{"formula": "rhombohedral Sb", "case": "-1.5% biaxial strain in the (0001) plane", "xc": "revPBE+D3(BJ)", "remark": "doubtful", "density of states within about 0.2 eV of the Fermi energy [states/eV per atom]": 0.159}
{"formula": "SiSn", "sg": "Cm", "case": "+0.75% uniaxial strain along [010]", "xc": "PBE+SOC", "density of states within about 0.2 eV of the Fermi energy [states/eV per atom]": 0.063}
{"formula": "CdMg2ZnO4", "sg": "Pm, No. 6", "xc": "DFT-PBEsol", "lattice parameter along the a axis [angstrom]": 5.320, "b-axis length [angstrom]": 3.329, "unit-cell edge length c [angstrom]": 5.816, "calculated density [g/cm^3]": 4.682, "avg. NN distance rNN [angstrom]": 1.990, "interaxial angle β in the conventional cell [°]": 90.42}
{"formula": "SnAl2HfO6", "sg": "P4/mmm, No. 123", "case": "at 6 GPa", "xc": "mBJ", "theoretical Eg (direct) [eV]": 2.840}
{"formula": "WS3", "sg": "P-421m, No. 113", "xc": "DFT-PBE", "enthalpy of formation [eV per atom]": -0.24}
{"formula": "ZnTe", "sg": "P63mc, No. 186", "xc": "Stillinger-Weber (force field)", "lowest optical phonon frequency at Γ (imaginary shown as negative) [cm⁻¹]": 39.88}
{"formula": "AgGaSeTe", "sg": "Cm, No. 8", "case": "-2.4% uniaxial strain along [001], other dimensions held", "xc": "DFT (LDA)", "density of states within about 0.2 eV of the Fermi energy [states/eV per atom]": 0.409, "mean magnitude of the group velocity on the Fermi surface [10⁵ m/s]": 7.049, "energy relative to the unstrained structure [meV/atom]": 3.260, "tension-positive uniaxial stress [GPa]": -1.940}
{"formula": "V6Cu2CO", "sg": "P4/mmm, No. 123", "case": "+1.5% biaxial strain in the (001) plane", "xc": "PET-OMAD-S (machine-learned potential)", "V/N [Å³ per atom]": 11.8}
{"formula": "ordered CdS0.6Se0.4", "sg": "R3m, No. 160", "case": "at 4 GPa", "xc": "DFT-PBEsol", "dilatation ΔV/V [%]": -5.858}
{"formula": "HfZrSi2O8", "sg": "I-4m2, No. 119", "case": "-1% biaxial strain in the (110) plane", "xc": "DFT-PBEsol", "energy relative to the unstrained structure [meV/atom]": 2.407, "average in-plane stress (tensile positive) [GPa]": -3.370}
{"formula": "cubic SrTiO3", "case": "at 1.5 GPa", "xc": "GW (G₀W₀@PBE)", "theoretical Eg (direct) [eV]": 3.696, "expt.": "SrTiO3 (Pm-3m) at ambient pressure: smallest direct gap 3.74 eV (photoelectrolysis quantum efficiency)"}
{"formula": "SrHfO3", "sg": "R3m, No. 160", "xc": "DFT-PBE", "theoretical energy band gap [eV]": 3.95, "expt.": "SrHfO3 (cubic perovskite, Pm-3m): band gap 6.1 eV"}